{"formula": "pyrite-type RuS2", "sg": "Pa-3", "case": "started as P1", "xc": "r2SCAN+rVV10", "remark": "doubtful: it includes the strain energy of another functional's geometry", "energy relative to the pyrite phase [meV per atom]": -0.010}
{"formula": "zinc diselenide", "sg": "P6₃/mmc, hexagonal", "xc": "PBEsol", "remark": "doubtful: it includes the strain energy of another functional's geometry", "energy relative to the pyrite phase [meV per atom]": 286.3}